DFT results

Task: estimate the r²SCAN shifted to the HSE06 gap result for Sr2PdO3 [Immm, orthorhombic].
Answer: long-wavelength index of refraction 2.14, high-frequency dielectric constant ε∞ 4.57, optical constant n at 589 nm 2.23, Δn (long-wavelength limit) 0.199, double refraction for 589 nm light 0.232 and threshold energy for direct absorption of 1 per micrometer 3.47 eV

Q: What does DFT (r2SCAN) give for Rh6Be5As [Cmmm, orthorhombic]?
A: The optical absorption per unit volume of a small spherical particle in water between 400 and 700 nm is 15 μm²/μm³ and the optical absorption per unit volume of a small spherical particle in water between 700 and 1350 nm is 8.1 μm²/μm³.

Task: estimate the r²SCAN+rVV10 shifted to the HSE06 gap result for Rb2ZnSnSe4 [I-42m].
Answer: long-wavelength index of refraction 2.32, high-frequency dielectric constant ε∞ 5.37, optical constant n at 589 nm 2.48, Δn (long-wavelength limit) 0.239, double refraction for 589 nm light 0.287 and constringence 9.1

Task: estimate the DFT (r2SCAN) result for LiPdRhF6 [P-31c, trigonal].
Answer: hull distance 0.0 meV/atom, cohesive energy 3.83 eV/atom and crystallographic density Dx 5.18 g/cc

Task: estimate the DFT (r2SCAN) result for Ca2Rh2Tl3 [C2/m, monoclinic].
Answer: theoretical band gap Eg 0.0 eV

Task: estimate the DFT (r2SCAN) result for V4ZnGaN2 [P-6m2, hexagonal].
Answer: principal EFG component Vzz at the Zn site -7.78 ×10²¹ V/m², asymmetry parameter of the electric field gradient at Zn 0.06, magnitude of the Zn quadrupole coupling constant 22.9 MHz, highest NQR transition frequency for Zn 6.88 MHz, principal EFG component Vzz at the Ga site -13.4 ×10²¹ V/m² and asymmetry parameter of the electric field gradient at Ga 0.07

Q: What does DFT (r2SCAN) give for BaScGe [P4/nmm, tetragonal] (remark: metallic, and in good metals electrons carry most of the heat)?
A: The B/G is 2.09, the longitudinal elastic wave velocity (vl) is 3.63 km/s, the transverse speed of sound is 1.96 km/s, the average sound velocity is 2.19 km/s, the Debye temp. is 210 K and the minimum lattice thermal conductivity is 0.44 W/(m K).

Q: What does DFT (r2SCAN) give for Ce3Mn2N6 [I4/mmm]?
A: The NN Mn–N separation is 1.91 angstrom and the NN Ce–N separation is 2.22 angstrom.

Task: estimate the r²SCAN+rVV10 result for CsNaGe2Cl6 [C2/c].
Answer: NN Ge–Cl separation 2.28 angstrom, NN Na–Cl separation 2.71 angstrom and NN Cs–Cl separation 3.44 angstrom

Task: estimate the DFT (r2SCAN) result for LaBS3 [Pna21, orthorhombic].
Answer: energy offset between the first and second valence bands 0.00 eV

Task: estimate the DFT (r2SCAN) result for InSiP3 [Pnma].
Answer: band gap Eg neglecting spin-orbit coupling (r2SCAN) 0.17 eV

Q: What does DFT (r2SCAN) give for Pb2TiO(SeO3)2ClF [P21, monoclinic]?
A: The average Bader volume of Pb is 22.4 Å3, the average Bader volume of Ti is 6.9 Å3, the average Bader volume of Se is 15.0 Å3, the average Bader volume of Cl is 30.0 Å3, the average Bader volume of O is 14.0 Å3 and the average Bader volume of F is 15.6 Å3.